Simulation summary

- amorphous In-Zn oxide (In:Zn = 1:2), Zn atom (neighbours O at 1.94, 2.02, 2.03, 2.06 and 2.29 Å; nearest metal Zn at 2.97 Å; 2.92 Å from the defect) at interstitial H (charge +1; as a hydroxyl; nearest metals Zn at 2.3 Å, Zn at 2.5 Å, In at 2.7 Å, In at 2.7 Å and In at 2.7 Å): LAK ΔSCF on r2SCAN geometries (remark: not checked against measurements; a learned potential made the glass; without the cell's charged background, about 0.2 eV higher per unit of positive charge) ΔBE(Zn 2p) relative to the Zn mean in the defect-free film -0.04 eV
- amorphous ternary oxide containing indium and zinc in a mole ratio of 1 to 5, Zn atom (with a share of the trapped electrons; neighbours O at 1.91 and 1.99 Å; nearest metal Zn at 2.43 Å; 1.3 Å from the defect) at an O vacancy (charge 0; the missing O was bonded to 1 In and 3 Zn; nearest metals Zn at 1.3 Å, Zn at 1.5 Å, Zn at 2.1 Å, In at 2.6 Å and In at 3.4 Å): r2SCAN ΔSCF (remark: not checked against measurements; a learned potential made the glass; includes a lasting rearrangement of the glass) ΔBE(Zn 2p) relative to the Zn mean in the defect-free film 0.41 eV
- amorphous ternary oxide containing gallium and zinc in a mole ratio of 1 to 5, Zn atom (neighbours O at 1.96, 1.96, 2.00 and 2.17 Å; nearest metal Zn at 2.77 Å), quenched, defect-free, sample ID 7: r2SCAN ΔSCF (remark: not checked against measurements; a learned potential made the glass) ΔBE(Zn 2p) relative to the Zn mean in the defect-free film 0.06 eV
- amorphous In-Zn oxide (In:Zn = 1:3), Zn atom (with a share of the trapped electrons; neighbours O at 1.96, 2.01 and 2.01 Å; nearest metal Zn at 2.80 Å; 1.48 Å from the defect) at an O vacancy (charge 0; the missing O was bonded to 1 In and 3 Zn; nearest metals Zn at 1.5 Å, Zn at 1.5 Å, In at 2.1 Å, Zn at 2.5 Å and Zn at 3.0 Å): LAK ΔSCF on r2SCAN geometries (remark: not checked against measurements; a learned potential made the glass; it may ionize in a larger cell) ΔBE(Zn 2p) relative to the Zn mean in the defect-free film -0.03 eV